Calculated properties

At the r2SCAN ΔSCF on r2SCAN+rVV10 geometries level, an O atom (in AlCl3HHfO2; bonded to Al and Hf) of the adsorbed product of the step Al-O-H* + HfCl4 → Al-O-HfCl3* + HCl (earlier: AlMe3 monomer binds at O-H and loses Me as CH4, then H2O replaces the grafted group's Me with OH, releasing CH4 (twice)) on α-cristobalite SiO2(101) with 4.9 Q³ silanols/nm² (0.61 nm⁻² coverage) (remark: not checked against measurements; the product may have lower forms) shows a shift in O 1s core ionisation energy relative to oxygen attached to 2 H in H2O gas of -3.33 eV, an initial-state contribution to the O 1s core-level shift relative to O bonded to 2 H in gas-phase H2O of -0.07 eV and a final-state component ΔE_final of the O 1s shift from O bonded to 2 H in H2O gas of -3.26 eV. At the rev-vdW-DF2 level, the surface reaction cyclo[C(CH2CH3)(SiH2)CHCHCHCH](ads) → cyclo[C(CH2CH3)(SiH)CHCHCHCH](ads) + H(ads) on IrSi(011) (Si termination, b < a < c setting) (remark: this method missed its lab check; the saddle has no imaginary mode on a rigid slab) shows a transition-state energy relative to the adsorbed reactant of 0.16 eV.